{"compound": "monoclinic HfO2", "space_group": "P21/c", "system": "C on O's site next to Sc on Hf's site, charge +1, spin 1, on the O site with 3 Hf at a mean 2.08 Å, about C1 symmetry, nucleus: Hf with 7 O at 2.03 to 2.32 Å, 3.16 Å from the atom with the most spin", "method": "PBEsol on HSE06 geometries", "remark": "the ground state is unsure", "Voronoi spin population of the atom [electrons]": 0.025}
{"compound": "3C-SiC", "system": "Fe_Si, 3C polytype, charge +2, spin 1, about Td symmetry, nucleus: Si with 4 C at 1.88 to 1.89 Å, 5.34 Å from the atom with the most spin, mean of 12 alike", "method": "PBEsol on HSE06 geometries", "remark": "may be spin-contaminated", "Voronoi spin population of the atom [electrons]": 0.000}